WMoSe4 in Pmma, 2D form, 1 layer
functional: optB88-vdW
harmonic average of the effective mass of holes over crystal directions: 0.556 m_0

Sn3GeS4Se4 in P3m1, 2D form, 1 layer
functional: GLLB-SC
harmonic average of the effective mass of holes over crystal directions: 0.384 m_0

Pb5S4Se in R-3m
functional: r2SCAN
remark: doubtful
harmonic average of the effective mass of holes over crystal directions: 0.129 m_0

MgZnI4 in P2/m
functional: rev-vdW-DF2
harmonic average of the effective mass of holes over crystal directions: 0.695 m_0

Na3Ag2F5 in Immm
functional: PBE
harmonic average of the effective mass of holes over crystal directions: 1.944 m_0
Voigt–Reuss–Hill shear modulus: 17.11 GPa
E_VRH: 45.97 GPa

Na3AgGe2S6 in P1
functional: PBEsol
remark: doubtful
harmonic average of the effective mass of holes over crystal directions: 1.275 m_0

InSbSeTe2 in R3m
functional: r2SCAN+D3(BJ)
remark: doubtful: the gap is so narrow that the bands may be inverted
harmonic average of the effective mass of holes over crystal directions: 0.356 m_0

MgCdAl3InS8 in R3m
functional: PBE
harmonic average of the effective mass of holes over crystal directions: 1.307 m_0
formation energy referenced to the F-43m phases of MgCdIn4S8 and MgCdAl4S8: 12.36 meV atom⁻¹

Y2Al3In3N8 in Cmm2
functional: PBE
harmonic average of the effective mass of holes over crystal directions: 1.516 m_0
Voigt–Reuss–Hill shear modulus: 45.67 GPa
E_VRH: 123.2 GPa
ω_max(Γ) of the simulation cell: 659.3 cm-1

Ge3Sn2SiN8 in C2
functional: PBEsol
remark: doubtful
harmonic average of the effective mass of holes over crystal directions: 1.518 m_0

LaY2ScO6 in R3
functional: PBEsol
harmonic average of the effective mass of holes over crystal directions: 1.999 m_0

WSSe in P-3m1, 2D form, 1 layer
functional: r2SCAN
harmonic average of the effective mass of holes over crystal directions: 0.462 m_0